## C vacancy with added 2 H near the interface of nitrided SiO2 on the polar faces of 4H-SiC, Si-face 4H-SiC(0001)/nitrided SiO₂ interface 1, 3.8 Å on the 4H-SiC side
TASK results
remark: one site in one model; shallow levels aren't counted
stable charge with the Fermi level at the VBM of 4H-SiC: 2 e
stable charge with the Fermi level at the CBM of 4H-SiC: -2 e